DFT results

CaGeO5Zr (P-1)
functional: r²SCAN
volume: 13.3 Å³ per atom

LiMn3O6 (Cm)
functional: r²SCAN
volume: 9.5 Å³ per atom

kagome CoSn
functional: r²SCAN
volume: 17.1 Å³ per atom

BCuS2 (I-42d)
functional: r²SCAN
volume: 14.1 Å³ per atom